First-principles data

1. ZnHg4Se2Te3 [C2/m]: PBEsol average distance from the Zn site to its 6 nearest neighbors 2.770 angstrom